Simulation summary

crystal, symmetry, case, theory, remark, top zone-centre optical mode [cm^-1]
Ag2ZnPbS2Te2, Fmm2, -, LDA, without LO-TO splitting, 318
hexagonal CaRh3SiGe, P-6m2, -, PBEsol, without LO-TO splitting, 407
monoclinic In2AlP2As, Cm, -, PBEsol, without LO-TO splitting, 414
orthorhombic WSi2C3, Imm2, -0.75% [001] uniaxial strain, r2SCAN, without LO-TO splitting, 789